DFT results

With rev-vdW-DF2, we obtain for the (001) face of monoclinic Hf$_{2}$Ta$_{2}$C$_{3}$ (C2/m) (film 15.9 angstroms in thickness) a work function of 4.12 eV. Calculations on the (101) surface of CaCu4Zn2 (I4/mmm) (7.8 Å film) with hybrid DFT (HSE06) yield a work function of 4.24 eV. With r2SCAN+SOC, we obtain for the (100) face of orthorhombic Hf$_{2}$TaNbGe$_{2}$ (Immm) (film 5.7 angstroms in thickness) a work function of 4.08 eV. Calculations on a (010) slab of CaMg$_{2}$Cu$_{2}$ (slab thickness of about 9 Å, indexed in the ordered cell, Mg atoms nearest the surface replaced with In) with DFT (LDA) yield a work function of 3.85 eV. Calculations on the (100) surface of Sc3SnO (P4/mbm) (12.3 Å film) with DFT-PBEsol yield a work function of 2.76 eV. With hybrid DFT (HSE06), we obtain for the (001) face of monoclinic HfTiN (C2/m) (film 19.4 angstroms in thickness) a work function of 3.84 eV. With hybrid DFT (HSE06), we obtain for the (100) surface of LaNiRhSn2 (P4/nmm) (6.6 Å film) a work function of 3.86 eV. With DFT-PBEsol, we obtain for the (110) surface of Pt2PdCu3 (P4/mmm) (3.9 Å film) a work function of 5.35 eV.